crystal	space group	case	functional	result
orthorhombic Ni4Pt3Fe(010) slab	Immm	d_slab = 3.7 Å	r²SCAN+rVV10	work function 5.2 eV
Y3PtZn3Si2	-	(10-10) film, about 12 Å thick (on the ordered crystal's own axes)	HSE12	density of states within about 0.2 eV of the Fermi level 0.303 states/eV per atom